Calculations on the reaction Al(CH3)3* → Al(CH3)2* + CH3* on Mo(110) precovered with 2.3 acac per nm² (1.75 nm² cell, acac: acetylacetonate) with harmonic transition-state theory on RPBE//rev-vdW-DF2 (remark: the layer has a lower arrangement that the search missed; may be too fast, as any rise to the separated fragments isn't counted; the reactant is unbound in this method, so this means little) yield a log10 of the forward rate constant in s⁻¹ (200 °C) of 9.4, a log10 of the forward rate constant in s⁻¹ (300 °C) of 10.1 and a log10 of the forward rate constant in s⁻¹ (400 °C) of 10.6.
With harmonic transition-state theory on rev-vdW-DF2, we obtain for dissociation of adsorbed Si2H6 into SiH3SiH2* and H* on Ni-terminated δ-Ni2Si(100) (lattice parameters b < a < c) bearing 13.4 Si atoms per nm² (1.05 nm² cell) (remark: this method missed its lab check on clean surfaces' barriers; the surface itself rearranges) a log10 of the forward rate constant in s⁻¹ (200 °C) of 7.2, a log10 of the forward rate constant in s⁻¹ (300 °C) of 8.0, a log10 of the forward rate constant in s⁻¹ (400 °C) of 8.6, a log10 of the backward rate constant in s⁻¹ (300 °C, per site at unit coverages) of -3.1 and a log10 of the reaction probability per collision from the gas (300 °C) of -3.4.